DFT results

Q: What does DFT-r2SCAN give for TiPbO3 (Pbcm)?
A: The calculated band gap is 3.31 eV.

Q: What does DFT-r2SCAN give for Sr2AlIrS5 (Pca21)?
A: The calculated band gap is 1.26 eV.

Task: estimate the DFT-HSE06 result for Ba3SrMg2Ir2O12 (Pn-3m).
Answer: calculated band gap 1.57 eV

Q: What does DFT-HSE06 give for Sc2O5Se (P-1)?
A: The calculated band gap is 5.63 eV.

Task: estimate the DFT-HSE06 result for SiSe2 (Ibam).
Answer: calculated band gap 2.92 eV
Experiment gives SiSe2 (phase not stated) a band gap of 2.4 eV.

Q: What does DFT-HSE06 give for ordered Sc0.25Al0.75N (Cm)?
A: The calculated band gap is 5.03 eV.

Task: estimate the DFT-HSE06 result for CuLi3Te2 (P-4m2).
Answer: calculated band gap 2.60 eV

Q: What does DFT-HSE06 give for SiB2CS2 (R3m)?
A: The calculated band gap is 2.51 eV.

Task: estimate the an optimally tuned hybrid with spin-orbit coupling result for Li5AsO (P2_1/m).
Answer: calculated band gap 2.62 eV

Task: estimate the DFT-HSE06 result for MoAlO4F (C2/c).
Answer: calculated band gap 5.35 eV

Q: What does DFT-r2SCAN give for Zn3Cu9Ti4 (Pm-3m)?
A: The calculated band gap is 0.00 eV.

Task: estimate the DFT-HSE06 result for ThNI (R-3m).
Answer: calculated band gap 2.76 eV

Task: estimate the DFT-HSE06 result for tetragonal WSi2.
Answer: calculated band gap 0.00 eV
When WSi2 (hexagonal, P6222) is measured, the band gap is 0.4 eV (film, thermal gap from intrinsic region above 800 K, metastable phase, sheet resistivity vs temperature).

Q: What does DFT-HSE06 give for IrSbP (P2_1/c)?
A: The calculated band gap is 1.45 eV.

Task: estimate the DFT-HSE06 result for ZnO (P6_222).
Answer: calculated band gap 2.07 eV
In experiments on ZnO (wurtzite, P63mc), the band gap is 3.35 eV (300 K, direct).

Task: estimate the r2SCAN+rVV10 result for NaSrCd2GeBi (P-3m1).
Answer: calculated band gap 0.00 eV

Q: What does r2SCAN+rVV10 give for FeTiAsSe2 (P21/m)?
A: The calculated band gap is 0.00 eV.

Q: What does DFT-HSE06 give for AlInMgSiAs4 (I-4)?
A: The calculated band gap is 1.95 eV.

Task: estimate the DFT-HSE06 result for Cu2FeAlS4 (I-42m).
Answer: calculated band gap 1.37 eV

Q: What does DFT-r2SCAN give for WCu4O5 (I4)?
A: The calculated band gap is 0.33 eV.

Q: What does DFT-r2SCAN give for SrRu2SiBi2 (P1)?
A: The calculated band gap is 0.00 eV.

Task: estimate the DFT-r2SCAN result for Mg3ScN3 (R-3m).
Answer: calculated band gap 1.68 eV

Q: What does DFT-HSE06 give for Rh3CrO6 (P2_1/c)?
A: The calculated band gap is 2.46 eV.

Q: What does DFT-r2SCAN give for Zn2Ga2O5 (P63/mmc)?
A: The calculated band gap is 1.70 eV.